First-principles data

Cu3Au-type MnNi3; GGA-PBEsol; electronic density of states near the Fermi level (within about 0.2 eV): 1.121 states/eV per atom; Fermi-surface average of v_F: 2.225 10⁵ m/s; spin polarization near the Fermi level: 12.18 %; largest local magnetic moment (spin contribution): 2.963 μ_B; vs experiment: ordered moment = 3.2 μB (for Mn, ordered alloy)
CaSn (Cmcm), (010) surface, 22.9 Å film; LDA; electronic density of states near the Fermi level (within about 0.2 eV): 0.459 states/eV per atom
B20 NiSi (P213), (001) surface, 9.0 Å film; r²SCAN; electronic density of states near the Fermi level (within about 0.2 eV): 0.277 states/eV per atom
Be3Ni (I4/mmm), (100) surface, 9.4 Å film; GGA-PBE; electronic density of states near the Fermi level (within about 0.2 eV): 0.299 states/eV per atom
PbSnSe2Te (R3m), 2D sheet, 1 ML; r2SCAN+rVV10; electronic density of states near the Fermi level (within about 0.2 eV): 0.341 states/eV per atom
Fe2Mn (P-3m1); GGA-PBEsol (remark: not the ground state); electronic density of states near the Fermi level (within about 0.2 eV): 1.498 states/eV per atom; Fermi-surface average of v_F: 3.078 10⁵ m/s; spin polarization near the Fermi level: -10.93 %; largest local magnetic moment (spin contribution): 0.767 μ_B
LiFeP (100) surface (P4/nmm), film thickness 3.7 Å; r²SCAN (remark: doubtful); electronic density of states near the Fermi level (within about 0.2 eV): 0.714 states/eV per atom
C16 Al2Cu (101) surface, film thickness 9.5 Å; GGA-PBE; electronic density of states near the Fermi level (within about 0.2 eV): 0.401 states/eV per atom
Si3CGe2 (P3m1); GGA-PBEsol; electronic density of states near the Fermi level (within about 0.2 eV): 0.141 states/eV per atom
Li2ZnSi3 (P3m1); rSCAN; electronic density of states near the Fermi level (within about 0.2 eV): 0.178 states/eV per atom
Cd3SSe2 (10-10) surface (P-3m1), film thickness 10.2 Å; GGA-PBEsol; electronic density of states near the Fermi level (within about 0.2 eV): 0.074 states/eV per atom
TaGeSi (0001) surface (P3_212), film thickness 6.6 Å; GGA-PBEsol; electronic density of states near the Fermi level (within about 0.2 eV): 0.772 states/eV per atom